Calculated properties

Al4TeSeS2, v(Se)^0 in a sheet, 32-atom cell | DFT-PBEsol | calculated largest eigenvalue gap in the neighborhood of the Fermi level: 1.171 eV | calculated HOMO-LUMO energy gap ΔEHL: 1.171 eV